First-principles data

| Compound | Symmetry | Theory | Independent-particle birefringence Δn in the long-wavelength limit | Static refractive index in the independent-particle approximation |
|---|---|---|---|---|
| Al₂O₆Te | P3̄1m | r²SCAN+rVV10 with independent particles and G0W0's gap, at long wavelengths | 0.034 | 1.83 |